When trigonal WVSe3Te [P3m1] is calculated with HSE06+D3(BJ), the net spin moment is 0.17 μ_B/atom.

When orthorhombic V2WTaS8 [Pmm2] (biaxial ε∥ = +1.6%, (010) plane) is calculated with HSE06+D3(BJ), the net spin moment is 0.23 μ_B/atom.

When triclinic HgCoC4N4Se3S [P1] is calculated with GGA-PBEsol, the net spin moment is 0.21 μ_B/atom.

We ran LDA on rhombohedral ZnCuIrEu [R3m] and found that its net spin moment is 1.71 μ_B/atom.

When hexagonal cobalt monosulfide [P63/mmc] (lattice fixed to that of TaS) is calculated with r²SCAN, the net spin moment is 1.33 μ_B/atom.

When tetragonal CoMnLaGe2 [I-4m2] is calculated with MS-PBEl, the net spin moment is 0.96 μ_B/atom.

When trigonal In2Sc3ErN6 [P3m1] is calculated with HSE, the net spin moment is 0.25 μ_B/atom.

When WV4C5 [P-6m2] (on the lattice of WMo4C5) is calculated with LDA, the net spin moment is 0.00 μ_B/atom.

We ran r²SCAN on rhombohedral CrInO2 [R-3m] (biaxial ε∥ = +1.5%, (11-20) plane) and found that its net spin moment is 0.75 μ_B/atom.

When Ba2FeO2F2 [I4/mmm] is calculated with HSE, the net spin moment is 0.57 μ_B/atom.

When triclinic Cr2MnSe4 [P-1] (biaxial ε∥ = -1%, (001) plane) is calculated with HISS (remark: doubtful), the net spin moment is 0.00 μ_B/atom.

We ran LDA+SOC on VWSe2Te2 [P3m1] and found that its net spin moment is 0.12 μ_B/atom.

We ran r²SCAN on monoclinic Au4Cr [C2/m] and found that its net spin moment is 0.00 μ_B/atom.

When Gd2CoIr5Pt4 [Immm] is calculated with HSE (remark: doubtful: the cell isn't fully relaxed), the net spin moment is 1.34 μ_B/atom.

We ran r²SCAN on tetragonal CrRb2F5 [P4/mmm] and found that its net spin moment is 0.00 μ_B/atom.

When orthorhombic CuRb2Br3Cl [Amm2] (lattice fixed to that of Rb2AgBr3Cl) is calculated with r²SCAN, the net spin moment is 0.14 μ_B/atom.